Simulation summary

At the BEEF-vdW level, a substitutional Sn impurity at the Ta site in cubic potassium tantalate (Pm-3m, no. 221) (on 1 of 8 sublattice sites) (remark: doubtful) shows a total spin magnetic moment of the cell of 0.319 Bohr magnetons and a maximum atom-resolved spin moment of 0.027 Bohr magnetons.